[r²SCAN+rVV10] Ac2SrS4 (I-42d): atomic volume = 26.0 Å^3/atom
[r²SCAN] Pd3Ag4Au4 (Amm2): electronic density of states N(E_F) with SO coupling = 0.29 per eV per atom
[r²SCAN+rVV10] C10H13NO6 (P1): E above hull = 175 meV/atom, cohesive energy = 4.81 eV per atom, mass per unit volume = 1.56 g/cm3
[r²SCAN] Zn2HgLiF8 (Cmmm): heat of formation = -2.22 eV per atom
[r²SCAN] VCr3Al2 (P4mm): heat of formation = -0.17 eV per atom
[r²SCAN] TaSnBa2O6 (I4/m): first-neighbor distance r(Ta–O) = 1.99 Å, first-neighbor distance r(Sn–O) = 2.23 Å, first-neighbor distance r(Ba–O) = 2.82 Å
[r²SCAN shifted to the HSE06 gap] BaCa3C4O12 (R32): n(0) = 1.61, optical permittivity ε_opt = 2.61, refractive index n (λ = 589 nm) = 1.63, static electronic birefringence = 0.146, refractive-index anisotropy at 589 nm = 0.154, Abbe number (ν_d) = 63
[r²SCAN] AlIn3Ag6 (P2_1/m): first-neighbor distance r(Ag–Al) = 2.78 Å, shortest Ag–Ag distance = 2.86 Å, first-neighbor distance r(Ag–In) = 2.90 Å
[r²SCAN+rVV10] NpRhTlSe3 (Cmcm), 237Np Mössbauer spectrum: Np isomer shift relative to NpAl2 = 4 mm/s
[r²SCAN+U] Fe4O2(O3)(AsO4)3(O2)2 (Cmm2): DOS effective mass m_d* of the conduction band = 12 m_0, effective conduction band density of states (300 K) = 9.9e+20 per cm³, energy difference from the first conduction band to the next with the same spin = 0.35 eV, hole DOS effective mass = 24 m_0, valence-band effective DOS at 300 K = 2.9e+21 per cm³, E(VB) − E(VB−1) in the spin channel of the valence-band maximum = 0.00 eV
[r²SCAN] Mg3RhIr2Ga3 (P-62m): mean atoms-in-molecules (AIM) basin volume for Mg = 5.3 Å3, mean atoms-in-molecules (AIM) basin volume for Rh = 21.5 Å3, mean atoms-in-molecules (AIM) basin volume for Ir = 27.1 Å3, mean atoms-in-molecules (AIM) basin volume for Ga = 15.8 Å3
[r²SCAN] ZnRh2Mg (P4/mmm): optical reflectivity R at 450 nm = 50 %, optical reflectivity R at 550 nm = 47 %, optical reflectivity R at 633 nm = 50 %, optical reflectivity R at 650 nm = 53 %